DFT results

SOGGA run on beta-SrSi2, zirconium on the strontium site (Zr_Sr), 1 in 10 finished: density of states within about 0.4 eV of the Fermi level = 0.310 states/eV per atom
HSE06 run on intermetallic AuAl (space group I4/mcm, No. 140) finished: density of states within about 0.4 eV of the Fermi level = 0.226 states/eV per atom